[DFT-HSE06] Zn2O(TeO3) (P213): computed band-gap energy = 4.31 eV
[r2SCAN, at 300 K with vibrations] Hf2Ir5Be2Al (P4/mbm): r2SCAN volume at 300 K including vibrational effects = 13.92 Å³ per atom
[DFT-PBEsol] Y2Cu3Zn8Ga6 (R-3m): ΔHf = -0.29 eV/atom
[r2SCAN, with HSE06's ε∞] Mn3ScO6 (Ia-3): low-frequency dielectric constant = 14.9
[DFT-r2SCAN] BeTi(BO3)2 (R-3): magnetization M = 0.00 μ_B/atom
[DFT-r2SCAN] wurtzite ZnO (P63mc): κL along the highest-κ direction at 300 K (r2SCAN, BTE) = 52.98 W/(m·K)
[Eliashberg theory (on r2SCAN's linear response, with PBEsol's spin-orbit correction)] Pd2AuBe3 (P-3m1), spin-orbit: if heavy: Tc (isotropic Migdal–Eliashberg) = 2.2 K, superconducting transition temperature from anisotropic Eliashberg theory in r2SCAN, including any correction for spin-orbit coupling = 2.3 K, electron-phonon coupling constant λ = 0.61, logarithmic moment ω_log of the Eliashberg spectral function at the r2SCAN level, after any spin-orbit correction = 13.9 meV, linear specific heat coefficient γel (r2SCAN, incl. any SOC correction) = 7.68 mJ/(mol K²), clean-limit λL (r2SCAN, SOC-corrected where applicable) = 31 nm
[DFT-r2SCAN] LiAg11Au4 (I4/mmm): computed band-gap energy = 0.00 eV
[DFT-r2SCAN] V2F5 (C2/c): modulus of rigidity = 36 GPa, Young modulus = 92 GPa
[DFT-r2SCAN] Mo3C2 (R-3c): computed band-gap energy = 0.00 eV [lab value: Mo3C2 (phase not stated): band gap 0 eV (metallic, no gap)]
[DFT-r2SCAN] NiBe (Pm-3m): modulus of rigidity = 70 GPa, Young modulus = 188 GPa [lab value: Young's modulus 186 GPa (B2)]
[rev-vdW-DF2] Sb2Te5 (P-3m1): calculated density = 6.58 g/cm³, formation energy with respect to competing phases = 135 meV per atom, density of states at the Fermi energy = 0.74 per eV per atom